First-principles data

Formula & Case & Theory & Remark & A$_{iso}$(⁸⁹Y) [MHz] & Y-89 axial HFCC b (A∥ = a$_{iso}$ + 2b) [MHz] \\
\hline
cubic yttrium oxide & (Si$_{Y}$–v$_{Y}$) defect complex, charge -1, spin 1/2, on the Y site with 6 O at a mean 2.28 Å and the Y site with 6 O at a mean 2.28 Å, about C1 symmetry, nucleus: Y with 6 O at 2.20 to 2.55 Å, 2.21 Å from the atom with the most spin & r2SCAN on HSE06 geometries & this charge is never the stable one; the isotropic part lacks core polarization & 8.53 & -0.27 \\